First-principles data

gas-phase dissociative ionization e⁻ + hfac → CF3C(O)CHCO + CF3⁺ + 2 e⁻, parent molecule: the neutral radical of the hexafluoroacetylacetonato ligand | B2GP-PLYP-D3(BJ)//ωB97X-D3(BJ) (remark: not checked against measurements) | thermochemical reaction threshold ΔE(0 K): 9.79 eV
the gas-phase dissociative electron attachment e⁻ + TaI → Ta⁻ + I | r2SCAN-D4//ωB97X-D3(BJ) (remark: not checked against measurements; includes a large, rough spin-orbit shift; a ground state's spin is unsure; an atom's spin-orbit lowering may be too small) | thermochemical reaction threshold ΔE(0 K): 2.73 eV
dissociative electron capture by gaseous WOBr3 to give WOBr2⁻ and atomic bromine | B2GP-PLYP-D3(BJ)//ωB97X-D3(BJ) (remark: not checked against measurements) | thermochemical reaction threshold ΔE(0 K): 1.36 eV
gas-phase dissociative electron attachment e⁻ + MoCpH → MoCp⁻ + H | r2SCAN-D4//ωB97X-D3(BJ) (remark: not checked against measurements; a ground state's spin is unsure) | thermochemical reaction threshold ΔE(0 K): 1.92 eV
gas-phase electron-impact dissociative ionization GaFCl + e⁻ → Cl⁺ + GaF + 2e⁻ | ωB97M-V//ωB97X-D3(BJ) (remark: not checked against measurements) | thermochemical reaction threshold ΔE(0 K): 14.78 eV
reaction WCl2Br3(g) + e⁻ → WCl2Br2(g) + Br⁻(g) | ωB97M-V//ωB97X-D3(BJ) (remark: not checked against measurements) | thermochemical reaction threshold ΔE(0 K): -1.37 eV
gas-phase ion-pair dissociation e⁻ + RuO2 → RuO⁺ + O⁻ + e⁻ | r2SCAN-D4//ωB97X-D3(BJ) (remark: not checked against measurements; a ground state's spin is unsure) | thermochemical reaction threshold ΔE(0 K): 12.81 eV
reaction RhOCl(g) + e⁻ → RhO(g) + Cl⁻(g) | PBE0-D3(BJ)//ωB97X-D3(BJ) (remark: not checked against measurements) | thermochemical reaction threshold ΔE(0 K): -0.25 eV
gas-phase dissociative ionization e⁻ + TiMeCl2 → TiMeCl + Cl⁺ + 2 e⁻ | B2GP-PLYP-D3(BJ)//ωB97X-D3(BJ) (remark: not checked against measurements) | thermochemical reaction threshold ΔE(0 K): 17.70 eV
gas-phase electron–IrClBr2 collision process yielding the IrBr2⁺ fragment ion, a neutral Cl atom and 2 free electrons | PBE0-D3(BJ)//ωB97X-D3(BJ) (remark: not checked against measurements; a ground state's spin is unsure) | thermochemical reaction threshold ΔE(0 K): 12.08 eV
the gas-phase dissociative electron attachment e⁻ + AlF → Al⁻ + F | PBE0-D3(BJ)//ωB97X-D3(BJ) (remark: not checked against measurements) | thermochemical reaction threshold ΔE(0 K): 6.20 eV
the gas-phase dissociative electron attachment e⁻ + SnOI2 → SnI2⁻ + O | PBE0-D3(BJ)//ωB97X-D3(BJ) (remark: not checked against measurements) | thermochemical reaction threshold ΔE(0 K): 0.52 eV
the gas-phase ion-pair formation e⁻ + BMe2(NHMe) → BMe(NHMe)⁺ + CH3⁻ + e⁻ | PBE0-D3(BJ)//ωB97X-D3(BJ) (remark: not checked against measurements) | thermochemical reaction threshold ΔE(0 K): 10.29 eV
dissociative ionization of gaseous GeCl(NH2)2 by electron impact to give GeCl(NH2) + NH2⁺ + 2 e⁻ | ωB97M-V//ωB97X-D3(BJ) (remark: not checked against measurements) | thermochemical reaction threshold ΔE(0 K): 12.48 eV
the gas-phase dissociative ionization e⁻ + LaMe3 → LaMe2⁺ + CH3 + 2 e⁻ | r2SCAN-D4//ωB97X-D3(BJ) (remark: not checked against measurements) | thermochemical reaction threshold ΔE(0 K): 7.70 eV
reaction WO(OH)(g) + e⁻ → W(OH)(g) + O⁻(g) | B2GP-PLYP-D3(BJ)//ωB97X-D3(BJ) (remark: not checked against measurements; a ground state's spin is unsure) | thermochemical reaction threshold ΔE(0 K): 6.44 eV
gas-phase DEA channel SeH(SH) + e⁻ → SeH + SH⁻ | ωB97M-V//ωB97X-D3(BJ) (remark: not checked against measurements) | thermochemical reaction threshold ΔE(0 K): 0.05 eV
the gas-phase dissociative ionization e⁻ + iPrOH → iPr⁺ + OH + 2 e⁻, parent molecule: isopropanol | CCSD(T)//ωB97X-D3(BJ) | thermochemical reaction threshold ΔE(0 K): 11.44 eV
gas-phase dissociative electron attachment e⁻ + TeH(SMe) → TeH⁻ + SMe | B2GP-PLYP-D3(BJ)//ωB97X-D3(BJ) (remark: not checked against measurements) | thermochemical reaction threshold ΔE(0 K): 0.08 eV
the gas-phase dissociative ionization e⁻ + RhCp(CO)(NMe3) → RhCp(NMe3)⁺ + CO + 2 e⁻ | B2GP-PLYP-D3(BJ)//ωB97X-D3(BJ) (remark: not checked against measurements) | thermochemical reaction threshold ΔE(0 K): 7.96 eV
gas-phase ion-pair formation e⁻ + GaMe2Ph → GaMe2⁺ + Ph⁻ + e⁻ | B2GP-PLYP-D3(BJ)//ωB97X-D3(BJ) (remark: not checked against measurements) | thermochemical reaction threshold ΔE(0 K): 8.63 eV
gas-phase electron-impact dissociative ionization BHF + e⁻ → H⁺ + BF + 2e⁻ | B2GP-PLYP-D3(BJ)//ωB97X-D3(BJ) (remark: not checked against measurements) | thermochemical reaction threshold ΔE(0 K): 15.69 eV
the gas-phase dissociative ionization e⁻ + As(SiMe3)Cl2 → As(SiMe3)Cl⁺ (rearranged) + Cl + 2 e⁻ | r2SCAN-D4//ωB97X-D3(BJ) (remark: not checked against measurements) | thermochemical reaction threshold ΔE(0 K): 11.08 eV
dissociative ionization of gaseous TaF4(OH) by electron impact to give TaF4 + OH⁺ + 2 e⁻ | r2SCAN-D4//ωB97X-D3(BJ) (remark: not checked against measurements) | thermochemical reaction threshold ΔE(0 K): 17.99 eV
gas-phase ion-pair formation e⁻ + Ge(OH)(dmap) → Ge(dmap)⁺ + OH⁻ + e⁻, dmap: 1-dimethylamino-2-propoxo | PBE0-D3(BJ)//ωB97X-D3(BJ) (remark: not checked against measurements) | thermochemical reaction threshold ΔE(0 K): 7.91 eV
gas-phase dissociative electron attachment e⁻ + SeCl(OMe) → SeCl⁻ + OCH3 | r2SCAN-D4//ωB97X-D3(BJ) (remark: not checked against measurements) | thermochemical reaction threshold ΔE(0 K): -0.16 eV
gas-phase ion-pair formation e⁻ + GeH3(NEtMe) → GeH2(NEtMe)⁺ + H⁻ + e⁻ | ωB97M-V//ωB97X-D3(BJ) (remark: not checked against measurements) | thermochemical reaction threshold ΔE(0 K): 8.94 eV
the gas-phase ion-pair formation e⁻ + Ge(O)H2 → Ge(O)H⁺ (rearranged) + H⁻ + e⁻ | r2SCAN-D4//ωB97X-D3(BJ) (remark: not checked against measurements) | thermochemical reaction threshold ΔE(0 K): 8.00 eV
gas-phase dissociative electron attachment e⁻ + WCp(CO)2 → WCp(CO)⁻ + CO | r2SCAN-D4//ωB97X-D3(BJ) (remark: not checked against measurements; a ground state's spin is unsure) | thermochemical reaction threshold ΔE(0 K): 1.56 eV
gas-phase ion-pair dissociation e⁻ + WH2 → WH⁺ + H⁻ + e⁻ | CCSD(T)//ωB97X-D3(BJ) (remark: not checked against measurements) | thermochemical reaction threshold ΔE(0 K): 10.07 eV
the gas-phase dissociative electron attachment e⁻ + Te(SiMe3) → Te⁻ + SiMe3 | B2GP-PLYP-D3(BJ)//ωB97X-D3(BJ) (remark: not checked against measurements) | thermochemical reaction threshold ΔE(0 K): 1.08 eV
gas-phase dissociative ionization e⁻ + BMeBr2 → BBr2⁺ + CH3 + 2 e⁻ | B2GP-PLYP-D3(BJ)//ωB97X-D3(BJ) (remark: not checked against measurements) | thermochemical reaction threshold ΔE(0 K): 11.46 eV